MACE-MPA-0 (machine-learned potential) gives Cu9Zn2Ge [P4/mmm] a lowest optical-branch frequency at the BZ center (negative for an imaginary mode) of 76.24 1/cm.
PBEsol predicts that Zr₃TiC₂Ga₂ [P3m1] has a lowest optical-branch frequency at the BZ center (negative for an imaginary mode) of 71.53 1/cm.